A nanosheet of monoclinic Pt2SSe3 (space group Pm) (2 layers) was studied in LDA (remark: doubtful), where its ionization potential equals 5.09 eV.